Calculated properties

Ge atom occupying an Nb site in amorphous NbN, averaged over sites | DFT-r2SCAN (remark: not checked against measurements; a learned potential made the glass; other atoms move most in some hops; some hops don't start from their lowest state; sites were chosen for an easy hop of the host's atom) | barrier to jump into a neighbouring Nb vacancy: 0.62 eV